Relaxed structures from a DFT study of these cases:
- interstitial O in Al3Ti (I4/mmm)
- interstitial O next to a vacancy of Ti in Al3Ti (I4/mmm)
- interstitial O next to a vacancy of Al in Al3Ti (I4/mmm)

They can include metastable forms and reference structures, such as a clean host or a free molecule. Learned potentials proposed many of the starting structures, and made any amorphous part.

A periodic cell (Al192OTi64), relaxed in r2SCAN:
257
Lattice="0 0 17.1116 0 15.3065 8.5558 -15.3065 0 8.5558" pbc="T T T"
Al -1.913 0 2.393
Al -7.665 0 4.284
Al -3.866 0 4.318
Ti -1.913 1.916 4.273
Al -3.833 3.829 4.284
Ti -1.913 5.739 4.279
Al 0 7.653 4.277
Al -9.57 0 6.419
Al -5.754 0 6.426
Al -1.913 0 6.419
Al -7.66 1.918 6.42
Al -3.834 1.917 6.419
Al -5.743 3.832 6.42
Al -1.913 3.83 6.415
Al -3.826 5.743 6.418
Al 0 5.743 6.418
Al -1.913 7.657 6.417
Al 0.001 9.568 6.416
Al -1.913 1.915 8.549
Ti -15.202 0 8.557
Ti -11.484 0 8.559
Ti -7.658 0 8.557
Ti -3.829 0 8.552
Al -13.363 1.934 8.558
Al -9.566 1.917 8.558
Al -5.744 1.915 8.555
Ti -11.473 3.836 8.557
Ti -7.654 3.831 8.557
Ti -3.827 3.828 8.552
Ti 0.001 3.828 8.552
Al -9.564 5.745 8.556
Al -5.738 5.744 8.556
Al -1.913 5.743 8.556
Ti -7.65 7.657 8.557
Ti -3.822 7.661 8.556
Ti -0.004 7.661 8.556
Al -5.735 9.572 8.557
Al -1.913 9.586 8.557
Ti -0.007 11.51 8.556
Al -13.38 0 10.712
Al -9.567 0 10.696
Al -5.747 0 10.685
Al -1.913 0 10.674
Al -15.253 1.943 10.742
Al -11.47 1.919 10.703
Al -7.655 1.916 10.693
Al -3.83 1.917 10.682
Al -13.377 3.84 10.701
Al -9.563 3.833 10.696
Al -5.741 3.83 10.693
Al -1.913 3.829 10.687
Al -11.476 5.746 10.696
Al -7.65 5.745 10.695
Al -3.826 5.743 10.692
Al 0 5.743 10.692
Al -9.567 7.653 10.695
Al -5.735 7.658 10.694
Al -1.913 7.659 10.693
Al -7.658 9.56 10.696
Al -3.823 9.576 10.697
Al -0.004 9.576 10.697
Al -5.756 11.467 10.701
Al -1.913 11.505 10.689
Al -3.881 13.364 10.742
Al -11.468 0 12.84
Al -7.655 0 12.828
Al -3.835 0 12.783
Ti -13.371 1.923 12.847
Ti -9.563 1.917 12.836
Ti -5.742 1.914 12.83
Ti -1.913 1.919 12.803
Al -15.3 3.829 12.84
Al -11.471 3.835 12.84
Al -7.653 3.831 12.832
Al -3.829 3.83 12.822
Ti -13.393 5.742 12.835
Ti -9.564 5.745 12.835
Ti -5.739 5.741 12.833
Ti -1.913 5.742 12.83
Al -11.481 7.654 12.835
Al -7.652 7.653 12.835
Al -3.826 7.654 12.833
Al 0 7.654 12.833
Ti -13.394 9.565 12.833
Ti -9.569 9.562 12.835
Ti -5.74 9.564 12.835
Ti -1.913 9.568 12.835
Al -11.48 11.476 12.832
Al -7.662 11.471 12.84
Al -3.833 11.478 12.84
Ti -9.57 13.389 12.836
Ti -5.762 13.383 12.847
Ti -1.913 13.391 12.828
Al -15.267 0 12.873
Al -1.913 0 14.807
Al -1.913 3.838 14.944
Al -13.379 0 14.982
Al -9.563 0 14.975
Al -5.765 0 14.959
Al -15.299 1.917 14.975
Al -11.473 1.918 14.976
Al -7.66 1.921 14.971
Al -3.829 1.902 14.961
Al -13.39 3.832 14.976
Al -9.566 3.833 14.974
Al -5.74 3.827 14.973
Al -11.48 5.745 14.975
Al -7.652 5.741 14.974
Al -3.828 5.738 14.972
Al 0.001 5.738 14.972
Al -1.913 7.65 14.973
Al -13.395 7.656 14.974
Al -9.567 7.653 14.974
Al -5.738 7.651 14.974
Al -11.481 9.566 14.974
Al -7.653 9.561 14.975
Al -3.826 9.564 14.973
Al 0 9.564 14.973
Al -13.393 11.48 14.973
Al -9.567 11.473 14.974
Al -5.743 11.474 14.976
Al -1.913 11.477 14.971
Al -11.474 13.386 14.971
Al -7.66 13.388 14.976
Al -3.834 13.39 14.975
Al -1.913 1.889 16.988
Ti -15.304 0 17.108
Ti -11.475 0 17.113
Ti -7.649 0 17.115
Ti -3.931 0 17.113
Al -13.389 1.915 17.111
Al -9.567 1.917 17.114
Al -5.77 1.934 17.114
Ti -11.479 3.831 17.113
Ti -7.661 3.836 17.113
Ti -3.82 3.796 17.112
Ti -0.007 3.796 17.112
Al -13.395 5.744 17.112
Al -9.569 5.745 17.112
Al -5.735 5.734 17.113
Al -1.913 5.721 17.113
Ti -7.65 7.65 17.112
Ti -3.822 7.646 17.112
Ti -0.004 7.646 17.112
Ti -11.483 7.657 17.112
Al -13.398 9.572 17.113
Al -9.564 9.561 17.112
Al -5.738 9.562 17.112
Al -1.913 9.563 17.112
Ti -11.473 11.471 17.113
Ti -7.654 11.475 17.113
Ti -3.827 11.478 17.108
Ti 0.001 11.478 17.108
Al -13.363 13.372 17.114
Al -9.566 13.39 17.114
Al -5.744 13.391 17.111
Al -1.913 13.391 17.105
O -1.913 0 17.662
Al -13.386 0 19.241
Al -15.303 1.917 19.237
Al -11.478 1.916 19.249
Al -13.392 3.83 19.249
Al -1.913 3.801 19.245
Al -5.735 7.648 19.25
Al -1.913 7.647 19.249
Al -13.398 7.658 19.25
Al -3.826 9.563 19.248
Al 0 9.563 19.248
Al -5.741 11.476 19.249
Al -1.913 11.478 19.243
Al -7.655 13.391 19.249
Al -3.83 13.39 19.237
Al -9.566 0 19.251
Al -5.753 0 19.268
Al -7.663 1.919 19.259
Al -3.881 1.943 19.298
Al -9.57 3.833 19.252
Al -5.756 3.84 19.257
Al -11.483 5.745 19.25
Al -7.658 5.746 19.252
Al -3.823 5.73 19.253
Al -0.004 5.73 19.253
Al -9.567 7.653 19.251
Al -11.475 9.56 19.252
Al -7.65 9.562 19.25
Al -13.377 11.467 19.257
Al -9.563 11.474 19.252
Al -15.253 13.364 19.298
Al -11.47 13.387 19.259
Al -15.298 0 21.338
Al -11.478 0 21.384
Ti -13.391 1.914 21.385
Ti -9.57 1.917 21.392
Ti -5.762 1.923 21.403
Al -15.304 3.83 21.378
Al -11.48 3.831 21.388
Al -7.662 3.835 21.396
Ti -13.394 5.741 21.389
Ti -9.569 5.745 21.391
Ti -5.74 5.742 21.391
Al -11.481 7.653 21.391
Al -7.652 7.654 21.391
Al -3.826 7.653 21.389
Ti -13.393 9.564 21.391
Ti -9.564 9.562 21.391
Ti -5.739 9.565 21.389
Ti -1.913 9.564 21.386
Al -15.3 11.478 21.396
Al -11.471 11.471 21.396
Al -7.653 11.476 21.388
Al -3.829 11.477 21.378
Ti -13.371 13.383 21.403
Ti -9.563 13.389 21.392
Ti -5.742 13.392 21.385
Ti -1.913 13.387 21.359
Al -13.368 0 23.514
Al -15.304 1.902 23.517
Al -11.474 1.921 23.526
Al -13.393 3.827 23.529
Al -9.567 3.833 23.53
Al -11.481 5.741 23.53
Al -7.653 5.745 23.531
Al -13.395 7.651 23.53
Al -9.567 7.653 23.53
Al -5.738 7.656 23.53
Al -11.48 9.561 23.531
Al -7.652 9.566 23.53
Al -3.828 9.568 23.528
Al -13.39 11.474 23.531
Al -9.566 11.473 23.53
Al -5.74 11.48 23.529
Al -1.913 11.468 23.499
Al -15.299 13.39 23.531
Al -11.473 13.388 23.532
Al -7.66 13.386 23.526
Al -3.829 13.405 23.517
Al -1.913 13.417 25.544
Al -13.398 5.734 25.668
Ti -11.483 7.65 25.668
Al -13.395 9.562 25.668
Al -9.569 9.561 25.668
Ti -11.479 11.475 25.669
Ti -7.661 11.471 25.669
Ti -3.82 11.51 25.668
Al -13.389 13.391 25.667
Al -9.567 13.39 25.669
Al -5.77 13.372 25.67
Al -13.398 7.648 27.806
Al -11.483 9.562 27.806
Al -13.392 11.476 27.804
Al -9.57 11.474 27.808
Al -15.303 13.39 27.793
Al -11.478 13.391 27.804
Al -7.663 13.387 27.814
Al -15.304 11.477 29.934
Ti -13.391 13.392 29.941
Al -15.304 13.405 32.073

A periodic cell (Al192OTi64), relaxed in r2SCAN:
257
Lattice="0 0 17.1116 0 15.3065 8.5558 -15.3065 0 8.5558" pbc="T T T"
Al -1.913 0.014 2.165
Al -7.657 0.001 4.281
Al -3.829 0.003 4.288
Ti -5.742 1.915 4.278
Ti -1.913 1.917 4.283
Al -3.828 3.83 4.281
Al 0.001 3.83 4.281
Ti -1.913 5.744 4.28
Al -5.744 0.001 6.416
Al -1.913 0.004 6.413
Al -7.656 1.915 6.416
Al -3.828 1.918 6.416
Al 0.001 1.918 6.416
Al -5.741 3.829 6.416
Al -1.913 3.832 6.416
Al -3.825 5.746 6.416
Al -0.002 5.746 6.416
Al -1.913 7.671 6.42
Ti -3.831 0.004 8.544
Al -5.744 1.917 8.55
Al -1.913 1.92 8.543
Ti -15.299 0.008 8.568
Ti -11.477 0.004 8.56
Ti -7.657 0.001 8.554
Al -13.389 1.918 8.562
Al -9.566 1.915 8.556
Ti -11.478 3.829 8.557
Ti -7.656 3.829 8.555
Ti -3.828 3.831 8.554
Ti 0.001 3.831 8.554
Al -9.567 5.74 8.556
Al -5.742 5.74 8.556
Al -1.913 5.742 8.557
Ti -7.655 7.651 8.557
Ti -3.83 7.65 8.56
Al -5.745 9.562 8.562
Al -1.913 9.552 8.601
Ti -3.834 11.472 8.568
Al -1.913 13.393 8.715
Al -1.913 0.024 10.648
Al -13.388 0.006 10.702
Al -9.564 0.001 10.697
Al -5.746 0.005 10.685
Al -15.3 1.919 10.702
Al -11.475 1.916 10.698
Al -7.656 1.916 10.694
Al -3.831 1.919 10.685
Al -13.39 3.831 10.698
Al -9.566 3.828 10.696
Al -5.743 3.829 10.694
Al -1.913 3.826 10.693
Al -11.478 5.74 10.696
Al -7.655 5.74 10.696
Al -3.827 5.738 10.697
Al 0.001 5.738 10.697
Al -5.743 7.649 10.698
Al -1.913 7.646 10.703
Al -9.567 7.652 10.696
Al -7.658 9.564 10.698
Al -3.833 9.561 10.702
Al -5.745 11.474 10.702
Al -1.913 11.466 10.721
Al -3.84 13.393 10.721
Al -15.304 0.003 12.843
Al -11.476 0.001 12.837
Al -3.844 0.017 12.803
Ti -13.391 1.915 12.834
Ti -9.564 1.913 12.834
Ti -5.744 1.917 12.833
Ti -1.913 1.887 12.841
Al -11.479 3.828 12.834
Al -7.655 3.828 12.833
Al -3.824 3.821 12.833
Al -0.003 3.821 12.833
Ti -13.393 5.742 12.834
Ti -9.567 5.74 12.834
Ti -5.74 5.738 12.834
Ti -1.913 5.736 12.836
Al -3.828 7.65 12.837
Al 0.001 7.65 12.837
Al -11.478 7.652 12.833
Al -7.654 7.652 12.834
Ti -13.389 9.563 12.833
Ti -9.569 9.566 12.834
Ti -5.742 9.565 12.834
Ti -1.913 9.562 12.839
Al -7.657 11.479 12.837
Al -3.829 11.477 12.843
Ti -9.571 13.393 12.836
Ti -5.744 13.393 12.839
Ti -1.913 13.393 12.841
Al -13.389 0.001 14.972
Al -5.743 0.018 14.97
Al -1.913 0.057 15.045
Al -11.477 1.915 14.972
Al -7.659 1.918 14.972
Al -3.844 1.916 14.97
Al -13.392 3.829 14.972
Al -9.567 3.828 14.972
Al -5.745 3.832 14.972
Al -1.913 3.809 14.976
Al -11.479 5.74 14.972
Al -7.654 5.74 14.972
Al -3.825 5.734 14.972
Al -0.002 5.734 14.972
Al -13.388 7.648 14.972
Al -1.913 7.648 14.972
Al -9.566 7.652 14.972
Al -5.741 7.65 14.972
Al -15.289 9.563 14.97
Al -11.475 9.562 14.972
Al -7.656 9.565 14.972
Al -3.828 9.562 14.972
Al 0.001 9.562 14.972
Al -13.39 11.462 14.97
Al -9.573 11.481 14.972
Al -5.744 11.479 14.972
Al -1.913 11.476 14.969
Al -11.498 13.393 14.976
Al -7.659 13.393 14.972
Al -3.83 13.393 14.969
Al -9.573 15.305 14.972
Ti -15.302 0.004 17.1
Ti -11.476 0.001 17.11
Ti -7.656 0.004 17.115
Ti -3.834 0.008 17.124
Al -13.389 1.917 17.106
Al -9.567 1.915 17.111
Al -5.745 1.918 17.117
Ti -11.478 3.829 17.111
Ti -7.655 3.829 17.113
Ti -3.83 3.829 17.115
Al -13.391 5.74 17.111
Al -9.567 5.74 17.112
Al -5.742 5.74 17.111
Al -1.913 5.738 17.113
Ti -3.828 7.649 17.11
Ti 0.001 7.649 17.11
Ti -15.303 7.65 17.115
Ti -11.478 7.651 17.113
Ti -7.656 7.651 17.111
Al -13.389 9.562 17.117
Al -9.566 9.564 17.111
Al -5.744 9.562 17.106
Al -1.913 9.559 17.099
Ti -15.299 11.472 17.124
Ti -11.477 11.476 17.115
Ti -7.657 11.479 17.11
Ti -3.831 11.476 17.1
Al -9.569 13.393 17.113
Al -5.747 13.393 17.099
Al -1.913 13.393 17.093
Al -1.913 1.927 17.157
Al -13.379 13.393 17.157
Al -13.387 0.005 19.241
Al -15.302 1.919 19.241
Al -11.477 1.916 19.25
Al -13.39 3.829 19.25
Al -5.743 7.651 19.25
Al -1.913 7.654 19.249
Al -7.656 9.563 19.25
Al -3.831 9.561 19.241
Al -5.746 11.475 19.241
Al -1.913 11.455 19.203
Al -7.653 13.393 19.249
Al -3.851 13.393 19.203
Al -9.569 0.001 19.253
Al -5.745 0.006 19.258
Al -7.658 1.916 19.253
Al -3.833 1.919 19.258
Al -9.567 3.828 19.252
Al -5.743 3.831 19.253
Al -1.913 3.833 19.259
Al -11.478 5.74 19.252
Al -7.655 5.74 19.252
Al -3.827 5.742 19.253
Al 0.001 5.742 19.253
Al -13.39 7.649 19.253
Al -9.566 7.652 19.252
Al -15.3 9.561 19.258
Al -11.475 9.564 19.253
Al -13.388 11.474 19.258
Al -9.564 11.479 19.253
Al -15.293 13.393 19.277
Al -11.473 13.393 19.259
Ti -1.913 13.393 21.264
Al -15.289 0.017 21.359
Ti -13.389 1.917 21.388
Ti -9.569 1.913 21.39
Al -11.478 3.828 21.389
Al -7.654 3.828 21.39
Ti -13.393 5.738 21.39
Ti -9.567 5.74 21.39
Ti -5.74 5.742 21.39
Al -11.479 7.652 21.39
Al -7.655 7.652 21.389
Al -3.824 7.659 21.388
Al -0.003 7.659 21.388
Ti -13.391 9.565 21.39
Ti -9.564 9.566 21.39
Ti -5.744 9.563 21.388
Ti -1.913 9.593 21.396
Al -15.304 11.477 21.399
Al -11.476 11.479 21.393
Al -7.648 11.483 21.388
Al -3.844 11.462 21.359
Ti -13.389 13.393 21.394
Ti -9.562 13.393 21.392
Ti -5.714 13.393 21.396
Al -7.648 15.304 21.388
O -1.913 13.393 23.209
Al -13.39 0.018 23.526
Al -15.289 1.916 23.526
Al -11.475 1.918 23.528
Al -13.388 3.832 23.528
Al -9.566 3.828 23.528
Al -11.479 5.74 23.528
Al -7.654 5.74 23.528
Al -5.745 7.648 23.528
Al -13.392 7.65 23.528
Al -9.567 7.652 23.528
Al -11.477 9.565 23.528
Al -7.659 9.562 23.528
Al -3.844 9.563 23.526
Al -13.389 11.479 23.527
Al -9.561 11.481 23.528
Al -5.743 11.462 23.526
Al -15.303 13.393 23.525
Al -11.474 13.393 23.527
Al -7.635 13.393 23.532
Al -9.561 15.305 23.528
Al -1.913 11.422 23.601
Al -3.884 13.393 23.601
Ti -15.303 3.829 25.671
Al -13.391 5.74 25.667
Ti -11.478 7.651 25.666
Al -13.389 9.562 25.661
Al -9.567 9.564 25.667
Ti -15.302 11.476 25.656
Ti -11.476 11.479 25.666
Ti -7.656 11.476 25.671
Al -13.386 13.393 25.655
Al -9.564 13.393 25.669
Al -5.754 13.393 25.713
Al -13.39 7.651 27.806
Al -15.302 9.561 27.797
Al -11.477 9.563 27.806
Al -13.387 11.475 27.797
Al -9.569 11.479 27.809
Al -15.282 13.393 27.759
Al -11.481 13.393 27.805
Al -7.66 13.393 27.814
Al -15.289 11.462 29.915
Al -11.485 11.483 29.944
Al -11.485 15.304 29.944
Ti -13.419 13.393 29.952
Al -15.249 13.393 32.157

A periodic cell (Al192OTi64), relaxed in r2SCAN:
257
Lattice="0 0 17.1116 0 15.3065 8.5558 -15.3065 0 8.5558" pbc="T T T"
Al -1.92 0.003 2.124
Al -7.655 0 4.279
Al -3.831 0 4.278
Al 0.001 0.001 4.273
Ti -5.744 1.915 4.28
Ti -1.915 1.913 4.273
Al -3.829 3.828 4.279
Al -0.001 3.83 4.282
Ti -1.915 5.741 4.279
Al 0.001 7.649 4.278
Al -9.565 0 6.416
Al -5.742 0 6.416
Al -1.913 0.001 6.412
Al -7.654 1.914 6.417
Al -3.827 1.914 6.415
Al 0 1.914 6.414
Al -5.741 3.827 6.417
Al -1.914 3.828 6.418
Al -3.829 5.738 6.417
Al 0.001 5.74 6.417
Al -1.917 7.647 6.416
Ti -11.485 0.001 8.559
Ti -7.655 0 8.555
Ti -3.827 0 8.551
Ti 0 0 8.554
Ti -15.219 0.087 8.591
Al -9.564 1.916 8.557
Al -5.742 1.913 8.553
Al -1.913 1.914 8.553
Ti -11.459 3.848 8.558
Ti -7.652 3.828 8.556
Ti -3.828 3.824 8.557
Ti 0 3.828 8.556
Al -9.558 5.749 8.557
Al -5.74 5.739 8.556
Al -1.915 5.738 8.555
Ti -3.83 7.649 8.555
Ti -7.649 7.657 8.557
Ti 0.001 7.651 8.557
Al -5.738 9.568 8.557
Al -1.923 9.552 8.557
Al -1.91 13.396 8.616
Al -13.366 0.006 10.715
Al -9.569 0 10.696
Al -5.751 0 10.685
Al -15.3 1.941 10.715
Al -11.466 1.927 10.701
Al -7.655 1.915 10.694
Al -3.829 1.914 10.69
Al 0.001 1.913 10.692
Al -13.38 3.84 10.701
Al -9.561 3.833 10.696
Al -5.742 3.827 10.695
Al -1.912 3.826 10.696
Al -11.473 5.745 10.696
Al -7.651 5.744 10.694
Al -3.828 5.739 10.695
Al -0.001 5.741 10.696
Al -1.917 7.65 10.697
Al -9.563 7.656 10.694
Al -5.739 7.654 10.694
Al -7.652 9.567 10.694
Al -3.829 9.563 10.695
Al -5.743 11.477 10.695
Al -1.915 11.469 10.701
Al -3.838 13.391 10.701
Al -11.477 -0.001 12.838
Al -7.657 0.001 12.834
Al 0.001 0.001 12.805
Ti -13.391 1.916 12.832
Ti -9.565 1.916 12.835
Ti -5.748 1.918 12.833
Ti -1.912 1.904 12.845
Al -11.477 3.829 12.839
Al -7.656 3.832 12.831
Al -3.83 3.831 12.829
Al -0.001 3.832 12.83
Ti -13.391 5.742 12.835
Ti -9.565 5.742 12.833
Ti -5.743 5.744 12.831
Ti -1.916 5.742 12.834
Al -11.475 7.65 12.831
Al -7.652 7.654 12.83
Al -3.829 7.653 12.834
Al 0 7.651 12.835
Ti -13.388 9.559 12.833
Ti -9.563 9.564 12.831
Ti -5.741 9.566 12.833
Ti -1.915 9.563 12.836
Al -11.475 11.476 12.829
Al -7.653 11.478 12.834
Al -3.827 11.479 12.837
Al 0 11.476 12.834
Ti -9.564 13.39 12.834
Ti -5.743 13.391 12.836
Ti -1.912 13.395 12.823
Al -2.075 0.096 14.898
Al -13.392 0 14.97
Al -9.567 0.001 14.973
Al -5.753 0.003 14.966
Al -11.479 1.914 14.973
Al -7.659 1.918 14.972
Al -3.881 1.97 14.991
Al -13.393 3.827 14.973
Al -9.567 3.828 14.972
Al -5.763 3.85 14.971
Al -1.923 3.839 14.974
Al -11.478 5.739 14.972
Al -7.659 5.746 14.971
Al -3.831 5.744 14.972
Al 0 5.742 14.972
Al -13.389 7.647 14.972
Al -9.56 7.648 14.971
Al -5.742 7.655 14.971
Al -1.914 7.653 14.973
Al -11.457 9.543 14.971
Al -15.304 9.554 14.966
Al -7.652 9.564 14.971
Al -3.828 9.566 14.972
Al 0 9.565 14.972
Al -13.337 11.426 14.991
Al -9.562 11.475 14.972
Al -5.74 11.479 14.972
Al -1.913 11.479 14.969
Al -11.468 13.383 14.974
Al -7.654 13.392 14.973
Al -3.828 13.394 14.969
Al 0.001 13.393 14.968
Ti -11.479 0 17.111
Ti -7.655 0.001 17.112
Ti -3.912 0.03 17.133
Al -13.393 1.913 17.107
Al -9.569 1.915 17.113
Al -5.769 1.938 17.122
Al -1.948 1.929 17.106
Ti -11.48 3.826 17.113
Ti -7.664 3.836 17.114
Ti -3.842 3.843 17.116
Ti 0.001 3.821 17.115
Al -13.392 5.738 17.113
Al -9.567 5.739 17.113
Al -5.748 5.747 17.115
Al -1.914 5.741 17.113
Ti -11.47 7.643 17.114
Ti -7.654 7.652 17.111
Ti -3.829 7.652 17.111
Ti 0 7.651 17.111
Al -13.369 9.538 17.122
Al -9.56 9.559 17.115
Al -5.741 9.565 17.109
Al -1.914 9.564 17.107
Ti -15.277 11.394 17.133
Ti -11.464 11.464 17.116
Ti -7.655 11.478 17.111
Ti -3.828 11.479 17.108
Ti 0 11.479 17.107
Al -13.377 13.358 17.106
Al -9.565 13.392 17.113
Al -5.742 13.392 17.107
Al -1.914 13.392 17.1
Al -13.393 0.001 19.248
Al -1.915 7.65 19.249
Al -3.831 9.561 19.246
Al 0 9.556 19.24
Al -5.746 11.476 19.246
Al -1.918 11.474 19.239
Al -15.303 13.386 19.235
Al -7.656 13.391 19.249
Al -3.833 13.388 19.239
Al -0.002 13.391 19.237
Al -1.916 15.304 19.237
Al -9.565 -0.001 19.252
Al -5.751 0.003 19.256
Al -11.479 1.913 19.251
Al -7.662 1.918 19.257
Al -3.841 1.923 19.254
Al -13.393 3.828 19.251
Al -9.567 3.829 19.252
Al -5.749 3.834 19.257
Al -1.922 3.835 19.254
Al -11.478 5.74 19.252
Al -7.656 5.741 19.254
Al -3.832 5.743 19.252
Al 0 5.737 19.252
Al -13.388 7.645 19.257
Al -9.565 7.65 19.254
Al -5.743 7.653 19.25
Al -15.303 9.555 19.256
Al -11.472 9.557 19.257
Al -7.653 9.563 19.25
Al -13.383 11.465 19.254
Al -9.564 11.475 19.252
Al -11.472 13.385 19.254
Al -0.008 11.456 21.336
Ti -1.93 13.376 21.35
Al -3.85 15.299 21.336
Al -11.475 -0.001 21.385
Ti -13.381 1.925 21.384
Ti -9.566 1.916 21.391
Al -11.474 3.832 21.386
Al -7.655 3.829 21.393
Ti -13.391 5.741 21.391
Ti -9.565 5.742 21.392
Ti -5.742 5.741 21.391
Al -3.831 7.649 21.388
Al -11.477 7.652 21.393
Al -7.654 7.652 21.391
Ti -13.392 9.562 21.392
Ti -9.565 9.564 21.391
Ti -5.746 9.561 21.388
Ti -1.919 9.552 21.382
Al -11.479 11.478 21.391
Al -7.657 11.475 21.388
Al -3.839 11.468 21.379
Ti -13.394 13.392 21.385
Ti -9.565 13.391 21.39
Ti -5.754 13.388 21.382
Al -13.334 0.02 23.516
Al -11.462 1.929 23.525
Al -15.287 1.973 23.516
Al -13.378 3.845 23.525
Al -9.558 3.835 23.529
Al -11.471 5.748 23.529
Al -7.65 5.743 23.53
Al -13.393 7.652 23.529
Al -9.564 7.656 23.53
Al -5.742 7.652 23.529
Al -11.48 9.565 23.529
Al -7.655 9.565 23.529
Al -3.833 9.56 23.526
Al -1.927 11.45 23.513
Al -13.392 11.48 23.527
Al -9.568 11.478 23.529
Al -5.747 11.474 23.526
Al -11.478 13.393 23.529
Al -7.659 13.39 23.527
Al -3.857 13.38 23.513
O -0.967 14.339 24.408
Al -13.341 1.965 25.664
Al -13.39 5.742 25.668
Ti -11.479 7.654 25.668
Al -13.393 9.564 25.664
Al -9.568 9.567 25.667
Ti -11.482 11.479 25.669
Ti -7.658 11.476 25.667
Ti -3.819 11.488 25.665
Al -13.393 13.394 25.664
Al -9.569 13.391 25.667
Al -5.754 13.383 25.669
Al -13.392 7.651 27.805
Al -11.479 9.565 27.806
Al -13.392 11.477 27.802
Al -9.567 11.478 27.807
Al -11.481 13.395 27.808
Al -7.657 13.39 27.809
Ti -13.403 13.394 29.956
Al -15.211 13.231 32.009
